DFT-r2SCAN gives CuInZrTe2S (Cmcm) a computed E_g of 0.07 eV.

DFT-HSE06 gives NaTl2AgF8 (I-4m2) a computed E_g of 1.05 eV.

DFT-HSE06 predicts that Bi2NiPtO8 (P2/m) has a computed E_g of 0.88 eV.

DFT-HSE06 gives Cs2ReBr5F (I4mm) a computed E_g of 2.86 eV.